Calculated properties

compound	case	method	remark	result
Ta-doped SnO2 (P42/mnm, 2.08% of Sn sites substituted, 5.7×10²⁰ cm⁻³)	periodic array of neutral dopants, at the undoped r2SCAN lattice, site symmetry mmm	r2SCAN	not checked against measurements	avg. NN bond length at the Ta atom 1.997 Å; smallest first-neighbour distance around tantalum 1.994 Å; longest bond length around Ta 2.003 Å; displacement of the Ta atom from its ideal lattice site 0.00 Å; average first-shell distance around the replaced atom in the undoped lattice 2.064 Å
Ta-doped InGaZnO4 (R3m, 25% of In sites substituted, 3.1×10²¹ cm⁻³)	crystal with Ga and Zn in separate layers, periodic array of neutral dopants, at the undoped r2SCAN lattice, site symmetry 3m	r2SCAN	not checked against measurements	avg. NN bond length at the Ta atom 2.072 Å; smallest first-neighbour distance around tantalum 2.068 Å; longest bond length around Ta 2.076 Å; displacement of the Ta atom from its ideal lattice site 0.05 Å; magnetic moment per dopant atom 1.04 μ_B; average first-shell distance around the replaced atom in the undoped lattice 2.188 Å